Calculated properties

| crystal | case | theory | result |
|---|---|---|---|
| Ru(NH3)(H2O)5³⁺ (aq) | octahedral, doublet | ωB97M-V/SMD//B3LYP-D4 with no outer waters | q_IAO(Ru) 1.41 e; intrinsic atomic orbital charge on the ammonia ligand 0.34 e; IAO charge per coordinated H2O (avg.) 0.25 e; net atomic charge of the most positive H from IAO population analysis 0.459 e; spin population on Ru 0.93 |
| aqueous [Ru(C2H4N4)(OH)(H2O)4]²⁺ | octahedral, doublet, ligand bound by 1 ring N, protonated at ring N; ligand, in any protonation state: 3-amino-1,2,4-triazole | ωB97M-V/SMD//B3LYP-D4 with no outer waters | q_IAO(Ru) 1.30 e; intrinsic atomic orbital charge on the 3-amino-1,2,4-triazole ligand 0.42 e; net IAO charge on coordinated hydroxide -0.46 e; IAO charge per coordinated H2O (avg.) 0.19 e; net atomic charge of the most positive H from IAO population analysis 0.447 e; spin population on Ru 0.83 |
| [Ru(P2O7)(H2O)4]- (solvent: water) | octahedral, doublet, ligand bound by 2 phosphoryl O; ligand, in any protonation state: pyrophosphate | ωB97M-V/SMD//B3LYP-D4 with no outer waters | q_IAO(Ru) 1.36 e; intrinsic atomic orbital (IAO) charge of the P2O7 ligand -2.97 e; IAO charge per coordinated H2O (avg.) 0.15 e; net atomic charge of the most positive H from IAO population analysis 0.446 e; spin population on Ru 0.91 |
| aqueous [RuF5(OH)]²⁻ | octahedral, triplet | ωB97M-V/SMD//B3LYP-D4 with no outer waters | q_IAO(Ru) 1.87 e; mean IAO charge of the coordinated fluorine atoms -0.67 e; net IAO charge on coordinated hydroxide -0.52 e; net atomic charge of the most positive H from IAO population analysis 0.379 e; spin population on Ru 1.68 |
| [Ru(C7H6N2)(OH)(H2O)4]²⁺ in aqueous solution | octahedral, doublet, ligand bound by 1 ring N, protonated at ring N; ligand, in any protonation state: benzimidazole | ωB97M-V/SMD//B3LYP-D4 with no outer waters | q_IAO(Ru) 1.31 e; intrinsic atomic orbital charge on the benzimidazole ligand 0.35 e; net IAO charge on coordinated hydroxide -0.45 e; IAO charge per coordinated H2O (avg.) 0.20 e; net atomic charge of the most positive H from IAO population analysis 0.445 e; spin population on Ru 0.84 |
| aqueous [Ru(NCS)(H2O)5]²⁺ | octahedral, doublet, ligand bound by 1 N; ligand, in any protonation state: thiocyanate | ωB97M-V/SMD//B3LYP-D4 with no outer waters | q_IAO(Ru) 1.39 e; intrinsic atomic orbital (IAO) charge of the NCS ligand -0.56 e; IAO charge per coordinated H2O (avg.) 0.23 e; net atomic charge of the most positive H from IAO population analysis 0.455 e; spin population on Ru 0.85 |
| Ru(C3H4N2)2(H2O)4³⁺ (aq) | octahedral, doublet, ligand bound by 2 ring N, protonated at ring N ×2; ligand, in any protonation state: pyrazole | ωB97M-V/SMD//B3LYP-D4 with no outer waters | q_IAO(Ru) 1.32 e; mean intrinsic atomic orbital charge per pyrazole ligand 0.39 e; IAO charge per coordinated H2O (avg.) 0.22 e; net atomic charge of the most positive H from IAO population analysis 0.451 e; spin population on Ru 0.88 |
| [RuOF4(OH)]- (solvent: water) | octahedral, singlet | ωB97M-V/SMD//B3LYP-D4 with no outer waters | q_IAO(Ru) 2.04 e; mean IAO charge of the coordinated fluorine atoms -0.62 e; net IAO charge on coordinated hydroxide -0.31 e; IAO partial charge on the oxo oxygen -0.26 e; net atomic charge of the most positive H from IAO population analysis 0.413 e |
| monocation [Ru(H2PO4)(H2O)5]⁺ in water solution | octahedral, singlet, ligand bound by 1 phosphoryl O, protonated at phosphoryl O ×2; ligand, in any protonation state: phosphate | ωB97M-V/SMD//B3LYP-D4 with no outer waters | q_IAO(Ru) 0.93 e; intrinsic atomic orbital (IAO) charge of the H2PO4 ligand -0.67 e; IAO charge per coordinated H2O (avg.) 0.15 e; net atomic charge of the most positive H from IAO population analysis 0.438 e |
| monocation [Ru(C2H4NO2)(OH)(H2O)3]⁺ in water solution | octahedral, doublet, ligand bound by 1 amine N and 1 carboxyl O; ligand, in any protonation state: glycinate | ωB97M-V/SMD//B3LYP-D4 with no outer waters | q_IAO(Ru) 1.29 e; intrinsic atomic orbital charge on the glycinate ligand -0.34 e; IAO charge per coordinated H2O (avg.) 0.18 e; net IAO charge on coordinated hydroxide -0.49 e; net atomic charge of the most positive H from IAO population analysis 0.446 e; spin population on Ru 0.87 |
| [Ru(C2HO4)(H2O)5]²⁺ in aqueous solution | octahedral, doublet, ligand bound by 1 carboxyl O, protonated at carboxyl O; ligand, in any protonation state: oxalate | ωB97M-V/SMD//B3LYP-D4 with no outer waters | q_IAO(Ru) 1.44 e; intrinsic atomic orbital charge on the oxalate ligand -0.58 e; IAO charge per coordinated H2O (avg.) 0.23 e; net atomic charge of the most positive H from IAO population analysis 0.456 e; spin population on Ru 0.94 |
| monocation [Ru(H2P2O7)(H2O)5]⁺ in water solution | octahedral, doublet, ligand bound by 1 phosphoryl O, protonated at phosphoryl O ×2; ligand, in any protonation state: pyrophosphate | ωB97M-V/SMD//B3LYP-D4 with no outer waters | q_IAO(Ru) 1.42 e; intrinsic atomic orbital (IAO) charge of the H2P2O7 ligand -1.35 e; IAO charge per coordinated H2O (avg.) 0.19 e; net atomic charge of the most positive H from IAO population analysis 0.452 e; spin population on Ru 0.92 |